{"compound": "rhombohedral NiS (02-21)/cubic RuSi (110)", "method": "r²SCAN+rVV10", "remark": "this method failed a lab check: work of separation", "work of interfacial separation [J/m2]": 2.15}
{"compound": "two-layer PbSb2Te4 slab", "method": "r²SCAN+rVV10", "remark": "this method failed a lab check: work of separation", "interlayer separation energy [J/m2]": 0.319}
{"compound": "tetragonal TeO2 (101)/cubic ZnTe (110) interface", "method": "r²SCAN+rVV10 with HSE06 band edges", "valence band offset ΔE_v (positive if lower in ZnTe) [eV]": -2.42, "conduction band offset ΔE_c (positive if lower in ZnTe) [eV]": -0.33}
{"compound": "cubic Cs2SnCl6 (110)/cubic CdS (110)", "method": "r²SCAN+rVV10", "work of interfacial separation [J/m2]": 0.15, "shortest nearest-neighbor distance across the interface [Å]": 2.92, "interface dipole [eV]": -0.26}
{"compound": "hexagonal NbB2 (0001)/hexagonal Hf5Ge3 (0001)", "method": "r²SCAN+rVV10", "work of interfacial separation [J/m2]": 4.80, "shortest nearest-neighbor distance across the interface [Å]": 2.30, "contact potential difference Φ(NbB2) − Φ(Hf5Ge3) [eV]": 3.36}
{"compound": "orthorhombic FeP2 (101)/tetragonal K2HgO2 (001)", "method": "r²SCAN+rVV10", "work of interfacial separation [J/m2]": 0.38, "shortest nearest-neighbor distance across the interface [Å]": 3.35, "interface dipole [eV]": 1.97}
{"compound": "Se replacing Ge or Si at the interface between Ge and the Si(001) substrate", "system": "1.69 × 10¹⁴ atoms per square centimeter", "method": "r²SCAN", "relative energy when substituting for Si in the bulk-like region of Si (main interface site = 0) [eV]": -0.02, "energy at the substitutional site in the sixth Si atomic layer relative to the main interface site [eV]": -0.01, "relative energy (Si site in the 3rd Si atomic layer vs. main interface site) [eV]": 0.01, "energy at the substitutional site in the second Si atomic layer relative to the main interface site [eV]": 0.10, "energy on the substitutional site in the first atomic layer of Si relative to the main interface site [eV]": 0.00, "energy at the substitutional site in the second Ge atomic layer relative to the main interface site [eV]": 0.07}
{"compound": "Pb3Co gate electrode on amorphous ZrO2", "method": "r²SCAN", "remark": "a learned potential made the glass", "separated-electrode WF [eV]": 3.904, "work of separation W_sep without relaxation [J/m2]": 0.284}
{"compound": "tetragonal MoB (001)/orthorhombic inverse perovskite Sr3SiO (010)", "method": "r²SCAN+rVV10", "shortest nearest-neighbor distance across the interface [Å]": 2.08, "interface dipole [eV]": 2.15}
{"compound": "I4/mcm CuAl2(110) on P42/mnm FeF2(101)", "method": "r²SCAN+rVV10", "shortest nearest-neighbor distance across the interface [Å]": 1.85, "interface dipole [eV]": 0.23}
{"compound": "film of Ta (110) on HfSi (111)", "method": "r²SCAN+rVV10", "film–substrate separation [Å]": 1.57}
{"compound": "amorphous Al0.6P0.4O1.16N0.5–4H-SiC interface", "method": "r²SCAN with hybrid band edges", "remark": "a learned potential made the glass", "valence-band offset ΔE_v (barrier for holes) [eV]": 1.714}
{"compound": "trigonal Ti2O (10-10)/tetragonal PtS (110)", "method": "r²SCAN+rVV10", "shortest nearest-neighbor distance across the interface [Å]": 2.47, "interface dipole [eV]": -1.16}
{"compound": "I41/a SrWO4(112) on P-3m1 La2O3(0001)", "method": "r²SCAN+rVV10", "work of interfacial separation [J/m2]": 1.18, "shortest nearest-neighbor distance across the interface [Å]": 2.16, "interface dipole [eV]": 0.73}
{"compound": "Tl in contact with AlP (001)", "method": "r²SCAN", "γ_int [J/m2]": 1.09}
{"compound": "MoSi2 in contact with CdTe (110)", "method": "r²SCAN with HSE06 band edges", "remark": "this method failed a lab check: a barrier's change between two contacts on one III–V crystal; this method failed a lab check: a barrier's change between two nitrides or other such compounds on Si or Ge", "Schottky barrier height for electrons [eV]": 0.31, "Schottky barrier height for holes [eV]": 0.93}
{"compound": "crystalline WYC2 gate electrode on amorphous Al2O3", "method": "r²SCAN", "remark": "a learned potential made the glass; this method failed its lab check", "effective work function [eV]": 3.778}
{"compound": "film of Sb (0001) on ZnF2 (110)", "method": "r²SCAN+rVV10", "remark": "this method failed a lab check: a work of adhesion's change between two substrates", "work of separation (WoS) [J/m2]": 0.30, "adhesion energy W_ad (capped at twice the metal's surface energy) [J/m2]": 0.30, "contact angle θ [°]": 90}
{"compound": "Ca(111) on SiO2(0001) (quartz structure)", "method": "r²SCAN+rVV10", "remark": "this method failed its lab check", "work of separation (WoS) [J/m2]": 0.15, "adhesion energy W_ad (capped at twice the metal's surface energy) [J/m2]": 0.15, "contact angle θ [°]": 137}
{"compound": "face-centered cubic Rh (110)/trigonal Cs2PtC2 (10-10)", "method": "r²SCAN+rVV10", "remark": "this method failed a lab check: work of separation", "work of interfacial separation [J/m2]": 0.54}
{"compound": "yttrium substitution for cobalt at the CoSi2(001)/Si(001) interface with half an atomic plane of Co", "system": "1.69 × 10¹⁴ atoms per square centimeter", "method": "r²SCAN", "remark": "another sort of site lies lower; a lone dopant may differ; an idealized interface; this method failed its lab check", "dopant-induced shift of the electron Schottky barrier [eV]": -0.52}
{"compound": "amorphous Ca0.7Ti0.3O0.79N0.34 on GaN", "method": "r²SCAN with hybrid band edges", "remark": "a learned potential made the glass", "valence-band offset ΔE_v (barrier for holes) [eV]": -0.084}
{"compound": "HfSi on ZnO(000-1)", "method": "r²SCAN", "γ_int [J/m2]": -1.36}
{"compound": "YRh5 in contact with InP (110)", "method": "r²SCAN", "γ_int [J/m2]": -1.14}